Computed values

r2SCAN+rVV10 predicts that HfCdN2 (R-3m, rhombohedral) has a theoretical E_g of 2.19 eV.

hybrid DFT (HSE06) predicts that BeB2 (F-43m, cubic) has an E_form of -0.02 eV/atom. Experiment gives BeB2 (phase not stated) a formation enthalpy of -15.5 kcal/mol (298 K).

G0W0 from r2SCAN (with r2SCAN's spin-orbit coupling added) gives In2BaP2 (P6_3/mmc, hexagonal) a theoretical min. direct gap (G0W0, incl. SOC) of 0.84 eV and a smallest vertical gap minus band gap by single-shot GW including spin-orbit effects of 0.00 eV.

r2SCAN+U predicts that V2CrO4 (Imma, orthorhombic) has a bulk modulus of 196 GPa.

DFT (r2SCAN) gives SnNi4MnMgGe (F-43m, cubic) an E_form of -0.24 eV/atom.

r2SCAN, for the best-conducting or the mean polarisation gives AlInLi2 (Pmma, orthorhombic) (remark: above a zero of ε1 at 0.45 eV that is too damped to count) a lowest plasmon energy ħω_p (highest-conductivity or averaged polarization) of 12.35 eV.

DFT (r2SCAN) gives Ta13TiC7 (P3, trigonal) a cell volume per atom of 13.8 Å³ per atom.

DFT (PBEsol) gives the (0001) surface plane of SnInBa4Sb2O12 (R-3m, rhombohedral) a surface energy γ of 0.77 J/m².

DFT (r2SCAN) predicts that AlTiGe (Cmcm, orthorhombic) has a Δω = ω(compressed) − ω_0 of the highest Raman-active mode at 1% linear compression of 15.7 cm^-1.

r2SCAN+U predicts that V2Ti2BeMgO8 (C222_1, orthorhombic) (gap: own, wavelength: 589, thickness: 30) has a theoretical optical absorption edge minus bandgap of 0.04 eV, a theoretical Kane energy E_P of the lowest direct interband transition of 0.02 eV, a refractive index at 589 nm of 2.69 and a birefringence at 589 nm of 0.477.

DFT (r2SCAN) gives 12H AlON polytypoid (Al6O3N4) (P6_3/mmc, hexagonal) a bulk modulus of 214 GPa.

DFT (r2SCAN) predicts that Li2O2 (P-62m, hexagonal) has a shear modulus of elasticity of 47 GPa and a Young's modulus of 119 GPa.